Within GGA-PBEsol, ScAg5 in F-43m, cubic is found to have a volume of 18.1 Å^3/atom.
La3Te2O in C2/m, monoclinic was studied in MACE-MPA-0 (machine-learned potential), where its volume equals 27.6 Å^3/atom.